Calculated properties

Calculations on triclinic PtS2Cl6 (P-1) with HSE06+D3(BJ) (remark: without LO-TO splitting) yield an ω_max(Γ) of 526 cm⁻¹.
With HSE06, we obtain for tetragonal ordered In0.5Al0.5P (I-42d) (-3% isotropic strain within the (001) plane) (remark: without LO-TO splitting) an ω_max(Γ) of 464 cm⁻¹.
Calculations on CrB-type ScSi (Cmcm) (-2% uniaxial strain along [010]) with CHGNet 0.3.0 (machine-learned potential) (remark: without LO-TO splitting) yield an ω_max(Γ) of 229 cm⁻¹.
Calculations on Si3GeC6 (Cm) (-1.5% biaxial strain in the (100) plane) with HSE06 (remark: without LO-TO splitting) yield an ω_max(Γ) of 1016 cm⁻¹.
Calculations on AlSiTe (R-3m) (+3% shear strain between [1-100] and [0001]) with r²SCAN+rVV10 (remark: without LO-TO splitting) yield an ω_max(Γ) of 488 cm⁻¹.
With PET-OMat-S (machine-learned potential), we obtain for tetragonal yttrium titanium lead germanide Y4Ti4Pb3Ge (I4mm) (remark: without LO-TO splitting) an ω_max(Γ) of 218 cm⁻¹.
With HISS, we obtain for Mg2PbGePAs3 (P1) (remark: without LO-TO splitting) an ω_max(Γ) of 373 cm⁻¹.
Calculations on cubic Sr2LuPO6 (Fm-3m) (initially in the Fm-3m phase) with r²SCAN (remark: without LO-TO splitting) yield an ω_max(Γ) of 845 cm⁻¹.